First-principles data

When a film with its surfaces parallel to the (0001) planes of Ir$_3$Rh (thickness of about 11 Å, with substitution of the outermost Ir by Zn) is calculated with SG4 (remark: doubtful), the D(E) averaged from about 0.2 eV below to about 0.2 eV above E$_F$ is 0.931 states/eV per atom.